First-principles data

Pd$_{4}$Te [P$\bar{4}$2$_{1}$c]
functional: PET-MAD-S 1.6 (machine-learned potential)
elastic stiffness coefficient c$_{44}$: 30.94 GPa
Γ-point frequency of the computational cell's topmost phonon branch: 217.9 cm^-1
isotropic Poisson ratio (VRH): 0.402
isotropic aggregate V$_{P}$: 4.042 km/s
v$_{t}$ (polycrystal): 1.637 km/s
θ$_{D}$ from the mean sound velocity: 214.1 K

Rh$_{3}$Al$_{2}$In [P4/mmm]
functional: PET-OMat-S (machine-learned potential)
elastic stiffness coefficient c$_{44}$: 79.75 GPa
isotropic Poisson ratio (VRH): 0.305
isotropic aggregate V$_{P}$: 5.475 km/s
v$_{t}$ (polycrystal): 2.900 km/s
θ$_{D}$ from the mean sound velocity: 393.9 K

Hg5ZnSe2Te4 [P3m1]
functional: Stillinger-Weber (force field)
elastic stiffness coefficient c$_{44}$: 14.27 GPa
isotropic Poisson ratio (VRH): 0.344
isotropic aggregate V$_{P}$: 2.972 km/s
v$_{t}$ (polycrystal): 1.451 km/s
θ$_{D}$ from the mean sound velocity: 154.7 K

ZnSc2HfO6 [R-3]
functional: MACE-MPA-0 (machine-learned potential)
elastic stiffness coefficient c$_{44}$: 21.49 GPa
isotropic Poisson ratio (VRH): 0.303
isotropic aggregate V$_{P}$: 5.647 km/s
v$_{t}$ (polycrystal): 3.002 km/s
θ$_{D}$ from the mean sound velocity: 429.1 K

YHfZn$_{2}$ [P4/mmm]
functional: SevenNet-0 (machine-learned potential)
elastic stiffness coefficient c$_{44}$: 26.04 GPa
isotropic Poisson ratio (VRH): 0.399
isotropic aggregate V$_{P}$: 3.670 km/s
v$_{t}$ (polycrystal): 1.502 km/s
θ$_{D}$ from the mean sound velocity: 185.7 K

ordered Sr$_{0.5}$Ca$_{0.5}$Cd [Fm$\bar{3}$m]
functional: HSE06
elastic stiffness coefficient c$_{44}$: 23.77 GPa
isotropic Poisson ratio (VRH): 0.237
isotropic aggregate V$_{P}$: 3.297 km/s
v$_{t}$ (polycrystal): 1.936 km/s
θ$_{D}$ from the mean sound velocity: 202.5 K

AgGa$_{5}$S$_{4}$Se$_{4}$ [P$\bar{4}$2m]
functional: PET-OMat-S (machine-learned potential)
elastic stiffness coefficient c$_{44}$: 15.65 GPa
Γ-point frequency of the computational cell's topmost phonon branch: 337.0 cm^-1
isotropic Poisson ratio (VRH): 0.280
isotropic aggregate V$_{P}$: 3.403 km/s
v$_{t}$ (polycrystal): 1.881 km/s
θ$_{D}$ from the mean sound velocity: 215.2 K

Na2CuTaS4 [I-42m]
functional: PBEsol
elastic stiffness coefficient c$_{44}$: -4.26 GPa

CrRh [P4/mmm]
functional: MACE-MPA-0 (machine-learned potential)
elastic stiffness coefficient c$_{44}$: 151.5 GPa
isotropic Poisson ratio (VRH): 0.223
isotropic aggregate V$_{P}$: 6.031 km/s
v$_{t}$ (polycrystal): 3.603 km/s
θ$_{D}$ from the mean sound velocity: 501.2 K

TiPt$_{2}$Ag [I4/mmm]
functional: PET-OMat-S (machine-learned potential)
elastic stiffness coefficient c$_{44}$: 103.0 GPa
isotropic Poisson ratio (VRH): 0.318
isotropic aggregate V$_{P}$: 4.592 km/s
v$_{t}$ (polycrystal): 2.373 km/s
θ$_{D}$ from the mean sound velocity: 315.6 K

CuZrGe [I4/mmm]
functional: PET-OMat-S (machine-learned potential)
elastic stiffness coefficient c$_{44}$: 59.28 GPa
isotropic Poisson ratio (VRH): 0.263
isotropic aggregate V$_{P}$: 5.394 km/s
v$_{t}$ (polycrystal): 3.058 km/s
θ$_{D}$ from the mean sound velocity: 397.1 K

EuPtSn$_{2}$Si [I4mm]
functional: PET-OMat-S (machine-learned potential)
elastic stiffness coefficient c$_{44}$: 30.25 GPa
isotropic Poisson ratio (VRH): 0.345
isotropic aggregate V$_{P}$: 3.578 km/s
v$_{t}$ (polycrystal): 1.740 km/s
θ$_{D}$ from the mean sound velocity: 203.8 K

GaIn$_{2}$As$_{2}$Sb [I$\bar{4}$m2]
functional: LDA
elastic stiffness coefficient c$_{44}$: 35.57 GPa
isotropic Poisson ratio (VRH): 0.296
Vickers hardness predicted by an empirical model: 4.216 GPa
isotropic aggregate V$_{P}$: 4.086 km/s
v$_{t}$ (polycrystal): 2.198 km/s
θ$_{D}$ from the mean sound velocity: 242.5 K

HfWSn [I4/mmm]
functional: PET-MAD-S 1.6 (machine-learned potential)
elastic stiffness coefficient c$_{44}$: 57.66 GPa
isotropic Poisson ratio (VRH): 0.396

Ba2FeO2F2 [I4/mmm]
functional: PET-OMat-S (machine-learned potential)
elastic stiffness coefficient c$_{44}$: 35.48 GPa
isotropic Poisson ratio (VRH): 0.284
isotropic aggregate V$_{P}$: 4.760 km/s
v$_{t}$ (polycrystal): 2.612 km/s
θ$_{D}$ from the mean sound velocity: 330.6 K

MnCo$_{5}$ [P$\bar{6}$2m]
functional: PET-OMat-S (machine-learned potential)
elastic stiffness coefficient c$_{44}$: 88.45 GPa
isotropic Poisson ratio (VRH): 0.114
isotropic aggregate V$_{P}$: 5.026 km/s
v$_{t}$ (polycrystal): 3.318 km/s
θ$_{D}$ from the mean sound velocity: 489.6 K

ordered Mo$_{2}$CSi$_{0.5}$Ge$_{0.5}$ [P$\bar{6}$m2]
functional: PET-OMat-S (machine-learned potential)
elastic stiffness coefficient c$_{44}$: 126.9 GPa
isotropic Poisson ratio (VRH): 0.329
isotropic aggregate V$_{P}$: 6.358 km/s
v$_{t}$ (polycrystal): 3.211 km/s
θ$_{D}$ from the mean sound velocity: 454.6 K

MgNiCuZn [F$\bar{4}$3m]
functional: HSE06
elastic stiffness coefficient c$_{44}$: 76.25 GPa
isotropic Poisson ratio (VRH): 0.343

Sr$_{2}$CaSbBrCl$_{2}$ [P4/mmm]
functional: PET-OMAD-S (machine-learned potential)
elastic stiffness coefficient c$_{44}$: 12.02 GPa
Γ-point frequency of the computational cell's topmost phonon branch: 242.7 cm^-1
isotropic Poisson ratio (VRH): 0.255
isotropic aggregate V$_{P}$: 4.002 km/s
v$_{t}$ (polycrystal): 2.294 km/s
θ$_{D}$ from the mean sound velocity: 235.4 K

Au$_{2}$HgSiTe$_{4}$ [I$\bar{4}$2m]
functional: MACE-MPA-0 (machine-learned potential)
elastic stiffness coefficient c$_{44}$: 14.18 GPa
isotropic Poisson ratio (VRH): 0.385
isotropic aggregate V$_{P}$: 2.755 km/s
v$_{t}$ (polycrystal): 1.193 km/s
θ$_{D}$ from the mean sound velocity: 126.3 K

Cs2Li2SeTe [P4mm]
functional: PET-OMAD-S (machine-learned potential)
elastic stiffness coefficient c$_{44}$: 10.85 GPa
isotropic Poisson ratio (VRH): 0.231
isotropic aggregate V$_{P}$: 2.816 km/s
v$_{t}$ (polycrystal): 1.666 km/s
θ$_{D}$ from the mean sound velocity: 175.3 K

Rh3PtAl4 [P4/mmm]
functional: MACE-MPA-0 (machine-learned potential)
remark: doubtful: the cell is unstable against strain in DFT
elastic stiffness coefficient c$_{44}$: 98.12 GPa
isotropic Poisson ratio (VRH): 0.349
isotropic aggregate V$_{P}$: 5.537 km/s
v$_{t}$ (polycrystal): 2.666 km/s
θ$_{D}$ from the mean sound velocity: 372.1 K

RuCuAl [P-3m1]
functional: SevenNet-0 (machine-learned potential)
elastic stiffness coefficient c$_{44}$: 23.66 GPa
isotropic Poisson ratio (VRH): 0.387
isotropic aggregate V$_{P}$: 5.273 km/s
v$_{t}$ (polycrystal): 2.266 km/s
θ$_{D}$ from the mean sound velocity: 323.7 K

ZrTa$_{3}$Nb$_{4}$ [P4/mmm]
functional: PET-OMat-S (machine-learned potential)
elastic stiffness coefficient c$_{44}$: 11.25 GPa
isotropic Poisson ratio (VRH): 0.450
isotropic aggregate V$_{P}$: 3.995 km/s
v$_{t}$ (polycrystal): 1.210 km/s
θ$_{D}$ from the mean sound velocity: 154.6 K